At the B2GP-PLYP-D3(BJ)//ωB97X-D3(BJ) level, IrO3⁺ formation from gas-phase IrO4 (e⁻ + IrO4 → IrO3⁺ + O + 2e⁻) (remark: not checked against measurements) shows a thermochemical threshold energy at 0 K of 13.04 eV.
According to r2SCAN-D4//ωB97X-D3(BJ), dissociative electron capture by gaseous TeOF2 to give TeOF⁻ and atomic fluorine (remark: not checked against measurements) has a thermochemical threshold energy at 0 K of 2.30 eV.
According to PBE0-D3(BJ)//ωB97X-D3(BJ), the gas-phase ion-pair formation e⁻ + As(SiMe3)Cl2 → As(SiMe3)Cl⁺ (rearranged) + Cl⁻ + e⁻ (remark: not checked against measurements) has a thermochemical threshold energy at 0 K of 7.55 eV.
According to ωB97M-V//ωB97X-D3(BJ), the gas-phase dissociative ionization e⁻ + ZrF2(NMe2) → ZrF(NMe2) + F⁺ + 2 e⁻ (remark: not checked against measurements; a ground state's spin is unsure) has a thermochemical threshold energy at 0 K of 24.49 eV.